First-principles data

We ran r2SCAN+rVV10 on monoclinic (P21/c) ZrO2 with Pr on 18.8% of the cation sites and compensating vacancies on 4.69% of the O sites (stress-free, one quasi-random Zr26Pr6O61 cell) and found that its Pr effective coordination number is 6.6, its average bond length l<sub>av</sub> of Pr is 2.376 Å, its Zr effective coordination number is 6.3, its average bond length l<sub>av</sub> of Zr is 2.134 Å, its O effective coordination number is 3.2 and its average bond length l<sub>av</sub> of O is 2.157 Å.